CdTi4P4S (I4/mmm), at 4 GPa
functional: DFT-PBEsol
change in volume: -4.418 %

hexagonal NbReS$_2$Te$_2$ (P$\bar{6}$m2), at 4 GPa
functional: PBE+D3(BJ)
change in volume: -6.652 %

rhombohedral SrZr$_3$O$_6$ (R32), at 15 GPa
functional: DFT-PBEsol
change in volume: -7.985 %

tetragonal MnAu$_2$ (I4/mmm), at 15 GPa
functional: DFT-PBE
change in volume: -8.759 %

GeBi2Te4 (R-3m), at 2 GPa
functional: rVV10
change in volume: -4.697 %

rhombohedral ZrSi$_3$C$_2$Ge$_2$ (R3m), at 10 GPa
functional: DFT-PBEsol
change in volume: -6.833 %

Co2PI (P-6m2), at 10 GPa
functional: DFT-PBE
change in volume: -7.743 %

rhombohedral CaCeFe$_2$O$_6$ (R32), at 2 GPa
functional: DFT-PBEsol
change in volume: -1.117 %

MgZn3O4 (P3m1), at 3 GPa
functional: DFT-PBEsol
change in volume: -2.037 %

Fe6TeSe5 (R3), at 2 GPa
functional: DFT-PBE
change in volume: -3.251 %

tetragonal Sr$_6$CN$_2$Te (P4/mmm), at 6 GPa
functional: DFT-PBEsol
change in volume: -9.651 %

rhombohedral ordered ScGa$_{0.5}$Al$_{0.5}$O$_3$ (R3), at 5 GPa
functional: DFT-PBEsol
change in volume: -2.554 %

tetragonal ScPb$_2$SbO$_6$ (P4/mmm), at 4 GPa
functional: DFT-PBE
change in volume: -2.636 %

α-cristobalite silicon dioxide (P4$_1$2$_1$2), at 4 GPa
functional: DFT-PBEsol
change in volume: -18.79 %

B12PbSn (P4/mmm), at 6 GPa
functional: DFT-PBE
change in volume: -3.635 %

rhombohedral ordered GaAl$_{0.5}$In$_{0.5}$O$_3$ (R3), at 2 GPa
functional: DFT-PBEsol
change in volume: -0.966 %